{"compound": "gas-phase oxidative addition of SiH2Cl2 to Cu(acac) to give Cu(SiH2Cl)(acac)Cl", "system": "acac: acetylacetonate", "method": "ωB97X-D3(BJ)", "remark": "a species has a lower, rearranged form; a species is a high-lying triplet, not what would really form", "Hirshfeld charge on Cu in the product [e]": 0.57}
{"compound": "gas-phase reaction of CuI with CH3CH2I giving the oxidative-addition product Cu(C2H5)I2", "method": "ωB97X-D3(BJ)", "remark": "a species has a lower, rearranged form; the path may end in a higher isomer of the product; a species is a high-lying triplet, not what would really form", "Hirshfeld charge on Cu in the product [e]": 0.32}